potassium red bronze (Mo3KO9)
functional: r2SCAN+rVV10
bulk elastic modulus: 55 GPa

Li2Cs2GeO4 in P-1
functional: r2SCAN meta-GGA
formation energy per atom: -2.0 eV per atom